Computed values

GGA-PBEsol run on Cu2In4SbPTe4 in C222 finished: frequency of the lowest Γ-point optical mode (negative values denote imaginary frequencies) = 40.53 cm^-1
SOGGA11 run on ordered Al0.5In0.5N in P-4m2 (remark: without LO-TO splitting) finished: highest Γ-point phonon frequency = 622 cm^-1
HSE run on NbMo4 in R-3m, on the lattice of VMo4 finished: frequency of the lowest Γ-point optical mode (negative values denote imaginary frequencies) = 232.2 cm^-1
HSE run on Ca2PtH4 in I4/mmm finished: calculated minimum direct band gap = 1.087 eV
MS-B86bl run on InSnAs in F-43m finished: calculated bandgap energy = 0.00 eV
r2SCAN-L run on HgZn4Te5 in I-4m2 finished: calculated bandgap energy = 0.95 eV
r2SCAN+rVV10 run on La3AuGa2 in P4/mmm finished: mean atomic volume = 26.4 Å3/atom
optPBE-vdW run on Hf3Cu in P4/mmm, in the Hf3Pd lattice finished: frequency of the lowest Γ-point optical mode (negative values denote imaginary frequencies) = 80.02 cm^-1
LAK run on TiW2Ir in P42/mmc, in the TiV2Ir lattice finished: calculated bandgap energy = 0.00 eV
r²SCAN run on CGe2Si5 in R3m finished: density ρ = 3.385 g/cc, ⟨dNN⟩ = 2.204 Å, cell parameter a = 3.715 Å, unit-cell parameter c = 36.65 Å, average distance from the C site to its 4 nearest neighbors = 2.140 Å
r²SCAN run on AgAs in P-3m1 finished: mean atomic volume = 22.1 Å3/atom
HISS run on TiMnTe4 in P-3m1, at 2 GPa finished: calculated bandgap energy = 0.00 eV